La8O4Se3S5 (P1) was studied in HSE06 hybrid DFT (remark: doubtful: it includes the strain energy of another functional's geometry), where its mixing energy relative to La2OSe2 and La2OS2 in the P21/c structure equals 10.43 meV atom⁻¹.